Simulation summary

DFT (LDA) predicts that the intermetallic AgCuNiSn(100) surface [#31] (8.9 Å film) has a density of states within about 0.2 eV of the Fermi level of 0.498 states/eV per atom.